Calculated properties

(001) CoSn4 surface (space group I41/acd), 17.3-Å-thick slab
functional: BEEF-vdW
remark: doubtful: it includes the strain energy of another functional's geometry
surface energy γ: 0.52 J m⁻²

(010) Pb3CdSeTe3 surface (space group Cm), 8.8-Å-thick slab
functional: PBEsol
surface energy γ: 0.33 J m⁻²

(010) Pd5NiGeSi2 surface (space group Amm2), 11.3-Å-thick slab
functional: r2SCAN
surface energy γ: 1.52 J m⁻²

(10-10) Rh2NiIn3 surface (space group P-3m1), 3.9-Å-thick slab
functional: r2SCAN
surface energy γ: 1.30 J m⁻²

Mg2Si (space group P-62m), (10-10) surface, 6.1 Å film
functional: r2SCAN
surface energy γ: 0.99 J m⁻²

(100) V-phase Sc2AlSi2 surface, 19.6-Å-thick slab
functional: HSE06
remark: doubtful: it includes the strain energy of another functional's geometry
surface energy γ: 1.54 J m⁻²

(001) CdSnGe2O6 surface (space group C2/c), 5.3-Å-thick slab
functional: HSE06
remark: doubtful: it includes the strain energy of another functional's geometry
surface energy γ: 0.33 J m⁻²

(10-10) Ti3MoAl2 surface (space group P-3m1), 11.6-Å-thick slab
functional: EAM (force field)
surface energy γ: 1.34 J m⁻²

(11-20) CrRh3 surface (space group P-6m2), 4.0-Å-thick slab
functional: HSE03
remark: doubtful: it includes the strain energy of another functional's geometry
surface energy γ: 2.50 J m⁻²

Ru2RhAl3 (space group P-3m1), (10-10) surface, 7.3 Å film
functional: PBEsol
surface energy γ: 2.92 J m⁻²

(11-20) MnCo3 surface (space group P-6m2), 7.3-Å-thick slab
functional: r2SCAN
remark: doubtful
surface energy γ: 1.80 J m⁻²

(100) IrRhNi2 surface (space group I-4m2), 3.6-Å-thick slab
functional: LDA
remark: doubtful: it includes the strain energy of another functional's geometry
surface energy γ: 3.22 J m⁻²